Simulation summary

[r²SCAN+rVV10 with HSE06 band edges] NaSmSe2 (R-3m), magnesium dopant on a sodium site, under the most favorable growth conditions for the defect: formation energy at the VBM for charge state +1 = -1.81 eV, formation energy at the VBM for charge state 0 = 0.70 eV
[r²SCAN with HSE06 band edges] AlGeP (P3m1), interstitial hydrogen, under the most favorable growth conditions for the defect: formation energy at the VBM for charge state +1 = 1.13 eV, formation energy at the VBM for charge state -1 = 2.25 eV